Calculated properties

tetragonal Ag₆GaHg (P4/mmm) / PBEsol+D3(BJ) / ΔE_f: 0.0 eV per atom
rhombohedral Be₂S₄Se₃Zn₅ (R3m) / DFT (r2SCAN) / ΔE_f: -0.9 eV per atom
hexagonal MoS₄W (P-6m2), P-6m2-type order, 50% pairs of dissimilar atoms / rev-vdW-DF2 / ΔE_f: -1.0 eV per atom
monoclinic Al₂Y₃Zn₄ (C2/m) / PET-OMat-S (machine-learned potential) / ΔE_f: -0.5 eV per atom
monoclinic Co₂Fe₂Ni₂Pd (Pm), Pm-type order, 46% pairs of dissimilar atoms / MACE-MPA-0 (machine-learned potential) / ΔE_f: 0.1 eV per atom
AuPdNiGa (Pmmm) / DFT (LDA) / ΔE_f: -0.3 eV per atom
rhombohedral Al₃As₅BIn (R3m) / PET-MAD-S 1.6 (machine-learned potential) / ΔE_f: -0.3 eV per atom
hexagonal Mo₃S₂Se₆W (P-6m2) / HSE06+D3(BJ) (remark: doubtful: it includes the strain energy of another functional's geometry) / ΔE_f: -0.8 eV per atom
monoclinic GeIn₄Mg₄ (Cm) / DFT (r2SCAN) / ΔE_f: -0.1 eV per atom
tetragonal CdNa₂Se₄Sn (I-4) / DFT-PBEsol / ΔE_f: -0.7 eV per atom
hexagonal PdTlY (P-62m) / DFT (r2SCAN) / ΔE_f: -0.7 eV per atom
rhombohedral InO₂Sb (R-3m) / hybrid DFT (HSE06) / ΔE_f: -1.1 eV per atom
TaVIr6 (P-6m2) / RPA@r2SCAN / ΔE_f: -0.6 eV per atom
tetragonal HfO₈Ti₂Zr (P-42m) / WC / ΔE_f: -3.2 eV per atom
trigonal GeSe₂ (P-3m1) / vdW-DF3-opt1 / ΔE_f: -0.1 eV per atom [experiment: GeSe2 (phase not stated): formation enthalpy = -93.2 kJ/mol (single crystal, 298.15 K, mean of two discrepant calorimetric methods, uncertainty 12 kJ/mol, fluorine combustion)]
orthorhombic Ca₄SSe₃ (Cmmm) / hybrid DFT (HSE06) / ΔE_f: -2.2 eV per atom
InBiS2 (C2/m) / hybrid DFT (HSE06) (remark: doubtful: it includes the strain energy of another functional's geometry) / ΔE_f: -0.4 eV per atom
Na2Sb2TeSe3 (P1) / hybrid DFT (HSE06) / ΔE_f: -0.7 eV per atom
rhombohedral CuIrMg₂O₆ (R3) / DFT (LDA) (remark: doubtful: it includes the strain energy of another functional's geometry) / ΔE_f: -1.8 eV per atom
Hg5S2Te3 (I-4m2) / SG4 / ΔE_f: -0.1 eV per atom
La4AgAuGe4 (Cm) / PET-OMAD-S (machine-learned potential) / ΔE_f: -0.8 eV per atom
cubic Co₆MoTi (Fm-3m) / DFT-PBEsol / ΔE_f: -0.2 eV per atom
trigonal CHfInNb (P-3m1) / hybrid DFT (HSE06) / ΔE_f: -0.7 eV per atom
tetragonal Au₂CdSe₄Si (I-42m) / DFT-PBEsol / ΔE_f: -0.2 eV per atom
TiVAl (I4mm) / DFT (r2SCAN) (remark: doubtful) / ΔE_f: -0.3 eV per atom
monoclinic Au₈Sn₃ (C2/m) / hybrid DFT (HSE06) / ΔE_f: 0.0 eV per atom
tetragonal O₆Sc₂SrZr (P4/mmm) / TPSS (remark: doubtful: it includes the strain energy of another functional's geometry) / ΔE_f: -3.0 eV per atom
tetragonal AgAu₂InSn₂ (P-4m2) / DFT (r2SCAN) / ΔE_f: -0.1 eV per atom
LaAuOS (Cmme) / mBEEF (remark: doubtful: it includes the strain energy of another functional's geometry) / ΔE_f: -2.2 eV per atom
rhombohedral Ir₂Ta₃Ti₃ (R32) / DFT (LDA) (remark: doubtful: it includes the strain energy of another functional's geometry) / ΔE_f: -0.6 eV per atom
rhombohedral Cl₂GeY₂ (R-3m) / DFT (r2SCAN) (remark: doubtful: it includes the strain energy of another functional's geometry) / ΔE_f: -1.9 eV per atom
orthorhombic Ga₄InSb₅ (Imm2) / DFT (r2SCAN) / ΔE_f: -0.2 eV per atom